Crystal, Case, Functional, Remark, Result
OH-terminated amorphous HfO2 (6.7 OH nm⁻²), "reaction O-[C3H9Si]* + Hf(MeCp)2Me(OMe) → O-Hf(MeCp)2(OMe)* + [C3H9Si]Me (Hf(MeCp)2Me(OMe) = methoxo(methyl)bis(methylcyclopentadienyl)hafnium) at a full inhibitor layer of (dimethylamino)trimethylsilane (bound by SiMe3(NMe2) + H* → SiC3H9* + C2H7N; 2.5 per nm²), less one molecule per cell,, 1.19 nm² cell, gas at 10 Pa", transition-state theory on optB88-vdW//r²SCAN+rVV10, not checked against measurements; an unconfirmed saddle; one patch of a glass that a learned potential made; with estimated vibrations, "lg(r_net / s⁻¹) per site, competing pathways excluded, T = 150 °C -27.6; lg(r_net / s⁻¹) per site, competing pathways excluded, T = 250 °C -22.6; lg(r_net / s⁻¹) per site, competing pathways excluded, T = 350 °C -19.8"
Cu(111) (clean surface), "reaction [C6H13S]* + Hf(NMe2)4 → NMe2* + [C6H13S]Hf(NMe2)3 (Hf(NMe2)4 = tetrakis(dimethylamido)hafnium) at a full inhibitor layer of hexanethiol (bound by HexSH → C6H13S* + ½ H2; 6.1 per nm²), less one molecule per cell,, 1.48 nm² cell, gas at 10 Pa", transition-state theory on rev-vdW-DF2//r²SCAN+rVV10, "not checked against measurements; from a constrained structure, not a true saddle; the final products' energy is unknown; with estimated vibrations", "lg(r_net / s⁻¹) per site, competing pathways excluded, T = 150 °C -72.0; lg(r_net / s⁻¹) per site, competing pathways excluded, T = 250 °C -59.3; lg(r_net / s⁻¹) per site, competing pathways excluded, T = 350 °C -50.6"
hydroxylated monoclinic ZrO2 (-111) surface with a bridging OH density of 4.5 nm⁻², "reaction O-H* + MoO2Cl2 → O-MoO2Cl* + HCl at a full inhibitor layer of butanal (bound by butanal + H* → C4H9O*; 3.0 per nm²), 1.33 nm² cell, gas at 10 Pa", transition-state theory on ωB97M-V//r²SCAN+rVV10, "not checked against measurements; a lower path may exist; from a constrained structure, not a true saddle; other bonds change too; the top may be a constrained point on the way into the layer; with estimated vibrations", "lg(r_net / s⁻¹) per site, competing pathways excluded, T = 250 °C 1.7; lg(r_net / s⁻¹) per site, competing pathways excluded, T = 400 °C 1.0; lg(r_net / s⁻¹) per site, competing pathways excluded, T = 550 °C 0.6"
W(110) (clean surface), "reaction Hf(NMe2)4 → Hf(NMe2)3* + NMe2* (Hf(NMe2)4 = tetrakis(dimethylamido)hafnium) at a full inhibitor layer of pyrrole (bound by pyrrole → C4H4N* + ½ H2; 4.7 per nm²), 1.48 nm² cell, gas at 10 Pa", transition-state theory on rev-vdW-DF2//r²SCAN+rVV10, "not checked against measurements; from a constrained structure, not a true saddle; the final products' energy is unknown; with estimated vibrations", "lg(r_net / s⁻¹) per site, competing pathways excluded, T = 150 °C -55.1; lg(r_net / s⁻¹) per site, competing pathways excluded, T = 250 °C -45.9; lg(r_net / s⁻¹) per site, competing pathways excluded, T = 350 °C -39.7"
amorphous Al2O3 with 7.2 OH per nm², "reaction MoCl5 → MoCl4* + Cl* at a full inhibitor layer of butylphosphonic acid (bound by BuPO3H2 + OH* → PC4H10O3* + H2O; 5.4 per nm²), 1.11 nm² cell, gas at 10 Pa", transition-state theory on optB88-vdW//r²SCAN+rVV10, "not checked against measurements; from a constrained structure, not a true saddle; one patch of a glass that a learned potential made; the final products' energy is unknown; the reference layer relaxed to a lower form; the slab has a lower form; with estimated vibrations", "lg(r_net / s⁻¹) per site, competing pathways excluded, T = 250 °C -92.2; lg(r_net / s⁻¹) per site, competing pathways excluded, T = 400 °C -72.2; lg(r_net / s⁻¹) per site, competing pathways excluded, T = 550 °C -59.4"
OH-terminated amorphous SiO2 (4.1 OH nm⁻²), "reaction OH* + Hacac → acac* + H2O (Hacac = acetylacetone (enol)), 1.45 nm² cell, gas at 10 Pa", transition-state theory on rev-vdW-DF2//r²SCAN+rVV10, this method missed its lab check on sticking probabilities; a higher saddle may lie on the way; one patch of a glass that a learned potential made; the slab has a lower form, "lg(r_net / s⁻¹) per site, competing pathways excluded, T = 150 °C -6.4; lg(r_net / s⁻¹) per site, competing pathways excluded, T = 250 °C -5.6; lg(r_net / s⁻¹) per site, competing pathways excluded, T = 350 °C -5.0; lg(r_net / s⁻¹) per site, competing pathways excluded, T = 450 °C -4.6"
"bare tetragonal W2N(001), of the β-Mo2N type", "reaction MoO2Cl2 → MoO2Cl* + Cl*, 1.46 nm² cell, gas at 10 Pa", transition-state theory on rev-vdW-DF2//r²SCAN+rVV10, "this method missed its lab check on sticking probabilities; a lower path may exist; its electronic state is in doubt; the product can fall back, so it assumes a further step that takes 1 s; the product is barely a minimum; the slab has a lower form", "lg(r_net / s⁻¹) per site, competing pathways excluded, T = 150 °C -4.5; lg(r_net / s⁻¹) per site, competing pathways excluded, T = 250 °C -3.5; lg(r_net / s⁻¹) per site, competing pathways excluded, T = 350 °C -2.8; lg(r_net / s⁻¹) per site, competing pathways excluded, T = 450 °C -2.4"
a-Si3N4 surface bearing 4.3 NH2 groups and 4.3 NH groups per nm², "reaction [C5HF6O2]* + MoO2Cl2 → Cl* + [C5HF6O2]MoO2Cl at a full inhibitor layer of hexafluoroacetylacetone (enol) (bound by Hhfac + NH2* → C5HO2F6* + NH3; 1.7 per nm²), less one molecule per cell,, 1.16 nm² cell, gas at 10 Pa", transition-state theory on r²SCAN+rVV10, not checked against measurements; its edge-sharing tetrahedra may be unusually reactive; one patch of a glass that a learned potential made; the slab has a lower form; with estimated vibrations, "lg(r_net / s⁻¹) per site, competing pathways excluded, T = 250 °C -14.0; lg(r_net / s⁻¹) per site, competing pathways excluded, T = 400 °C -11.0; lg(r_net / s⁻¹) per site, competing pathways excluded, T = 550 °C -9.0"
pristine TiN(100), "reaction [C2H3O2]* + MoCp2H2 → H* + [C2H3O2]MoH(C5H5)2* (MoCp2H2 = bis(cyclopentadienyl)dihydridomolybdenum) at a full inhibitor layer of acetic acid (bound by AcOH → C2H3O2* + ½ H2; 5.6 per nm²), less one molecule per cell,, 1.78 nm² cell, gas at 10 Pa", transition-state theory on rev-vdW-DF2//r²SCAN+rVV10, "not checked against measurements; a spectator ligand has slipped on or left its metal; from a constrained structure, not a true saddle; the constraint may raise the top; the product can fall back, so it assumes a further step that takes 1 s; with estimated vibrations", "lg(r_net / s⁻¹) per site, competing pathways excluded, T = 150 °C -33.5; lg(r_net / s⁻¹) per site, competing pathways excluded, T = 250 °C -29.7; lg(r_net / s⁻¹) per site, competing pathways excluded, T = 350 °C -27.2"
Ru(0001) (clean surface), "reaction [CH2O3S]H* + RuO4 → [CH2O3S]ORuO2(OH)* at a full inhibitor layer of methanesulfonic acid (bound by MeSO3H → CH3SO3* + ½ H2; 5.7 per nm²), 1.57 nm² cell, gas at 10 Pa", transition-state theory on optB88-vdW//r²SCAN+rVV10, "not checked against measurements; each molecule is taken to wait as the bound ion; the adsorbed precursor is ionized, so this holds only at about one per cell; with estimated vibrations", "lg(r_net / s⁻¹) per site, competing pathways excluded, T = 150 °C -5.5; lg(r_net / s⁻¹) per site, competing pathways excluded, T = 250 °C -2.3; lg(r_net / s⁻¹) per site, competing pathways excluded, T = 350 °C -0.8"
OH-terminated amorphous TiO2 (4.1 OH nm⁻²), "reaction O-H* + MoCl5 → O-MoCl4* + HCl at a full inhibitor layer of aniline (bound by aniline + OH* → C6H6N* + H2O; 2.7 per nm²), 1.46 nm² cell, gas at 10 Pa", transition-state theory on r²SCAN+rVV10, "not checked against measurements; from a constrained structure, not a true saddle; its electronic state is in doubt; one patch of a glass that a learned potential made; the products lie above the transition state; with estimated vibrations", "lg(r_net / s⁻¹) per site, competing pathways excluded, T = 250 °C 2.6; lg(r_net / s⁻¹) per site, competing pathways excluded, T = 400 °C 2.0; lg(r_net / s⁻¹) per site, competing pathways excluded, T = 550 °C 1.4"
Pt(111) (clean surface), "reaction [C6H15O3Si]* + Hf(NMe2)4 → NMe2* + [C6H15O3Si]Hf(NMe2)3* (Hf(NMe2)4 = tetrakis(dimethylamido)hafnium) at a full inhibitor layer of trimethoxy(propyl)silane (bound by Si(nPr)(OMe)3 → SiC6H15O3* + ½ H2; 1.8 per nm²), 1.67 nm² cell, gas at 10 Pa", transition-state theory on rev-vdW-DF2//r²SCAN+rVV10, "not checked against measurements; an unconfirmed saddle; the product can fall back, so it assumes a further step that takes 1 s; with estimated vibrations", "lg(r_net / s⁻¹) per site, competing pathways excluded, T = 150 °C -18.9; lg(r_net / s⁻¹) per site, competing pathways excluded, T = 250 °C -18.8; lg(r_net / s⁻¹) per site, competing pathways excluded, T = 350 °C -18.7"
bare C54 TiSi2(001) surface, "reaction HfCl4 → HfCl3* + Cl* at a full inhibitor layer of butanethiol (bound by BuSH → C4H9S* + H*; 5.1 per nm²), 1.57 nm² cell, gas at 10 Pa", transition-state theory on r²SCAN+rVV10, "not checked against measurements; an unconfirmed saddle; other bonds change too; the inhibitors move aside, over an unknown barrier; the product can fall back, so it assumes a further step that takes 1 s; the slab has a lower form; with estimated vibrations", "lg(r_net / s⁻¹) per site, competing pathways excluded, T = 150 °C -27.4; lg(r_net / s⁻¹) per site, competing pathways excluded, T = 250 °C -24.8; lg(r_net / s⁻¹) per site, competing pathways excluded, T = 350 °C -23.0"
Cu2O(100) with 5.6×10¹⁴ cm⁻² bridging OH (copper native oxide model), "reaction HfCl4 → HfCl3* + Cl* at a full inhibitor layer of butanethiol (bound by BuSH + OH* → C4H9S* + H2O; 5.6 per nm²), less one molecule per cell,, 1.43 nm² cell, gas at 10 Pa", transition-state theory on rev-vdW-DF2//r²SCAN+rVV10, "not checked against measurements; a product has no bond to the surface, and might desorb; a surface atom is drawn up, over an unknown barrier; from a constrained structure, not a true saddle; the top may be a constrained point on the way into the layer; with estimated vibrations", "lg(r_net / s⁻¹) per site, competing pathways excluded, T = 150 °C -9.2; lg(r_net / s⁻¹) per site, competing pathways excluded, T = 250 °C -7.6; lg(r_net / s⁻¹) per site, competing pathways excluded, T = 350 °C -6.4"
Mo(110) (clean surface), "reaction Hf(NMe2)4 → Hf(NMe2)3* + NMe2* (Hf(NMe2)4 = tetrakis(dimethylamido)hafnium) at a full inhibitor layer of butanethiol (bound by BuSH → C4H9S* + ½ H2; 5.9 per nm²), less one molecule per cell,, 1.54 nm² cell, gas at 10 Pa", transition-state theory on optB88-vdW//r²SCAN+rVV10, "not checked against measurements; a surface atom is drawn up, over an unknown barrier; from a constrained structure, not a true saddle; the final products' energy is unknown; with estimated vibrations", "lg(r_net / s⁻¹) per site, competing pathways excluded, T = 150 °C -70.5; lg(r_net / s⁻¹) per site, competing pathways excluded, T = 250 °C -58.3; lg(r_net / s⁻¹) per site, competing pathways excluded, T = 350 °C -49.9"